First-principles data

| Formula | Case | Functional | Remark | Result |
|---|---|---|---|---|
| a free-standing (010) film of 6 cation layers cut from polar orthorhombic (Pca21) ZrO2 | polar axis c, at -1.5% biaxial strain, bare | r2SCAN+rVV10 | not checked against measurements | spacing between cation layers 1 and 2 (counted from the surface, mean of both faces) 2.322 Å; spacing between cation layers 2 and 3 (counted from the surface, mean of both faces) 2.738 Å; spacing between cation layers 3 and 4 (counted from the surface, mean of both faces) 2.376 Å |
| a free-standing (111) film of 2 cation layers cut from monoclinic (P21/c) HfO2 | in-plane lattice relaxed, with areas as cut, bare | r2SCAN+rVV10 | not checked against measurements; the film left that phase as it relaxed, and what it became depends on the search | spacing between cation layers 1 and 2 (counted from the surface, mean of both faces) 3.050 Å |
| freestanding Hf0.5Zr0.5O2 membrane with (110) faces and 2 cation layers, derived from the centrosymmetric Pbcn polymorph | indices in the a, b, c = 5.0, 5.7, 5.2 Å setting, Hf/Zr alternating plane by plane, adsorbate-free | r2SCAN+rVV10 | not checked against measurements; the film left that phase as it relaxed, and what it became depends on the search | spacing between cation layers 1 and 2 (counted from the surface, mean of both faces) 3.579 Å |
| free-standing slab model of the anatase (I41/amd) TiO2 (001) surface containing 6 cation layers | 2×2 slab, coverage of 6 HF per 57 Å² on each face | r2SCAN+rVV10 | not checked against measurements | spacing between cation layers 1 and 2 (counted from the surface, mean of both faces) 2.388 Å; spacing between cation layers 2 and 3 (counted from the surface, mean of both faces) 2.376 Å; spacing between cation layers 3 and 4 (counted from the surface, mean of both faces) 2.383 Å |